C2 Ru1 in Pmmn by optB88-vdW => DOS near EF (about ±0.2 eV) 0.646 states/eV per atom